| Crystal | Symmetry | System | Functional | Volume per atom [Å³ per atom] |
|---|---|---|---|---|
| VMoSe4 | P-6m2 | - | rev-vdW-DF2 | 20.3 |
| HfSnO4 | R-3m | - | LAK | 11.0 |
| Cd2STe | P3m1 | +0.75% biaxial strain in the (0001) plane | SCAN | 30.1 |
| ordered Sn1.5Ge0.5C | I-4m2 | -2% uniaxial strain along [110] | PET-OMAD-S (machine-learned potential) | 19.4 |
| InAlO3 | R-3c | - | SevenNet-l3i5 (machine-learned potential) | 10.3 |
| ordered Hf1.5Zr1.5N2 | Cm | +2% uniaxial strain along [001] | GGA-PBEsol | 14.0 |
| RhTa3O8 | P2/m | - | MACE-MPA-0 (machine-learned potential) | 12.1 |
| In2AlSbAs2 | Imm2 | - | PET-OMat-S (machine-learned potential) | 29.6 |
| BaPbHf2O6 | P4/mmm | -1% biaxial strain in the (001) plane | DFT-LDA | 13.4 |
| WAl2 | Fm-3m | - | EAM (force field) | 22.0 |
| PtNi2Al3 | Fmm2 | -1.2% uniaxial strain along [100] | r²SCAN | 13.3 |
| Mn2OSe | P-6m2 | at 6 GPa | PET-OMat-S (machine-learned potential) | 16.3 |